Computed values

formula, symmetry, system, theory, remark, formation energy with Fermi level at valence band top (charge -3) [eV], formation energy with Fermi level at valence band top (charge -4) [eV]
Si2CN4, Aea2, "Ru on C's site, with chemical potentials relative to the elements of 0 eV for Ru and 0 eV for C", r²SCAN with HSE06 band edges, the host itself is unstable; the chemical potentials are unsure; not converged with the cell's size; an unsure finite-size correction; not checked against measurements, 17.17, 22.64